[r2SCAN+rVV10] fluorinated rutile SnO₂(110) (9.3 F/nm²), ligand transfer F* + SiHCl(CH3)2 → Cl* + SiHF(CH3)2, which hands Cl to a top Sn atom (originally bonded to 5 O and 1 F), 1.29 nm² surface cell (remark: sensitive to the slab's thickness): zero-point correction to the activation barrier (from the adsorbed state) = 0.00 eV, zero-point correction to the transition-state energy (relative to the separated reactants) = 0.01 eV, zero-point correction to the adsorption energy before reaction = 0.02 eV, zero-point correction to the reaction energy (from the separated reactants to the separated products) = 0.00 eV
[DD-PBE0 on HSE06 geometries] 2H-aluminium nitride, vacant aluminum site paired with a zirconium dopant on an aluminum site (VAl–ZrAl), charge 0, spin 1, about Cs symmetry, nucleus: Al with 4 N at 1.87 to 1.89 Å, 1.89 Å from the atom with the most spin, mean of 2 alike (remark: the isotropic part lacks core polarization): isotropic ²⁷Al hyperfine coupling a = -12.8 MHz, axial ²⁷Al hyperfine coupling b (A∥ = a + 2b) = 0.65 MHz
[HSE06] 4H-carborundum (P6₃mc), carbon self-interstitial paired with a gallium dopant on a silicon site (Cᵢ–Ga_Si), most favourable atomic arrangement for each defect charge (remark: not checked against measurements): transition level above valence band (0/-1) = 2.02 eV, pressure coefficient of the transition level's height above the valence band (0/-1) = 1 meV/GPa, pressure coefficient of the transition level's depth below the conduction band (0/-1) = 1 meV/GPa
[r2SCAN+rVV10//rev-vdW-DF2] decomposition of HCOOH* to HCOO* + H* over Rh(111) in the presence of coadsorbed cyclopentadienyl (Cp) at 1.3 nm⁻², surface cell area 1.57 nm² (remark: the same calculation in rev-vdW-DF2 missed its lab check on clean surfaces' barriers; the slab's lower magnetic state isn't used; the clean surface's cell may differ in width): energy of the transition state less that on the clean surface, both relative to the gas = -0.10 eV
[RPBE//rev-vdW-DF2] surface reaction CF₃CHCHC(CF₃)O* → CF₃CCHC(CF₃)O* + H* over θ-CuAl₂(101) (Al/Cu termination): energy of the transition state relative to the gas-phase reactant = 0.50 eV
[r2SCAN ΔSCF] amorphous Ga-Zn oxide (Ga:Zn = 1:2), metal with a share of the trapped electrons at interstitial H (charge -1; with two electrons trapped on metals) (remark: not checked against measurements; a learned potential made the glass; without the cell's charged background, about 0.2 eV higher per unit of positive charge; some sites may ionize in a larger cell; most sites include a lasting rearrangement of the glass; most sites are probably less stable than at charge +1): core-level Zn 2p binding-energy shift (relative to its element's mean in the defect-free film, mean over 38 sites where that is Zn) = -0.17 eV, core-level Zn 2p binding-energy shift (relative to its element's mean in the defect-free film, lowest of 38 sites where that is Zn) = -0.69 eV, core-level Zn 2p binding-energy shift (relative to its element's mean in the defect-free film, highest of 38 sites where that is Zn) = 0.56 eV, core-level Zn 2p binding-energy shift (relative to its element's mean in the defect-free film, mean over the 7 sites where it's bonded to 2 O) = 0.24 eV, core-level Zn 2p binding-energy shift (relative to its element's mean in the defect-free film, mean over the 30 sites where it's bonded to 3 O) = -0.26 eV
[r2SCAN] hydrogen interstitial near the heterointerface of an amorphous HfO₂ film on amorphous SiO₂, d = 0.8 Å from interface 1 into a-HfO₂, bonding: 1 O (q = +1), 2 Hf (q = -1), E_F = VBM of a-HfO₂, reference: molecular H₂ (remark: one site in one model; not checked against measurements): formation energy (charge +1) = -2.16 eV, formation energy (charge -1) = 3.46 eV
[RPBE//rev-vdW-DF2] elementary step *SiI₃N(C(CH₃)(NCH(CH₃)₂))(CH(CH₃)₂) → *SiI₂N(C(CH₃)(NCH(CH₃)₂))(CH(CH₃)₂) + *I on the Co/Si termination of CoSi₂(110) (remark: further bonds break past the saddle): energy of the transition state relative to the gas-phase reactant = 1.22 eV
[LAK on r2SCAN geometries] non-crystalline In-Ga oxide of metal composition In:Ga = 1:5, Ga atom (bonded to 4 O; 3.81 Å from the defect) at interstitial H (charge -1; as a hydroxyl; nearest metals Ga at 2.2 Å, Ga at 2.3 Å, Ga at 2.3 Å, Ga at 2.6 Å and Ga at 2.7 Å) (remark: such values missed their lab check; a learned potential made the glass; metals trap two of the electrons, and in HSE06 such forms are almost never as stable as charge +1; includes a lasting rearrangement of the glass): quadrupole coupling C_Q of ⁷¹Ga = 13.5 MHz
[ωB97M-V/SMD//B3LYP-D4] the aqueous cleavage of the Si-O bond of Si(OH)2F-OSi(OH)3 (a cluster model of SiO2) by H3PO4, 6 further explicit waters, etchant at 1 mol/L, associative path (remark: this method missed its lab check): electronic energy of the product complex relative to the separated reactants = -60.8 kJ/mol
[HSE06 on r2SCAN geometries] non-crystalline Ga-Zn oxide of metal composition Ga:Zn = 1:1, H atom (neighbours Zn at 1.73 Å (which has 3 O), Zn at 1.78 Å (4 O), Ga at 2.09 Å (4 O); nearest O at 2.53 and 2.53 Å) at an O vacancy holding one H (charge +1; as H on metal; the missing O was bonded to 1 Ga and 3 Zn; nearest metals Zn at 1.7 Å, Zn at 2.0 Å, Ga at 2.1 Å, Zn at 2.9 Å and Ga at 3.4 Å) (remark: such values missed their lab check, which had only other elements; a learned potential made the glass): quadrupole coupling C_Q of ²H = 0.049 MHz, field-gradient asymmetry η = 0.79
[r2SCAN ΔSCF on r2SCAN+rVV10 geometries] 1 ML H(fcc)/Ru(0001), C atom (in a molecule with no bond to the surface; bonded to 3 H and C; one of 2 alike) of intact adsorbed Ru(EtCp)2, surface coverage 0.99 nm⁻² (remark: not checked against measurements): core-level C 1s binding-energy shift (relative to C bonded to 3 H and C in gaseous Ru(EtCp)2, after adding the adsorbate-free surface's work function) = -1.12 eV, initial-state part of the C 1s shift (relative to C bonded to 3 H and C in gaseous Ru(EtCp)2, after adding the adsorbate-free surface's work function) = 0.27 eV, final-state (screening) part of the C 1s shift (relative to C bonded to 3 H and C in gaseous Ru(EtCp)2, after adding the adsorbate-free surface's work function) = -1.39 eV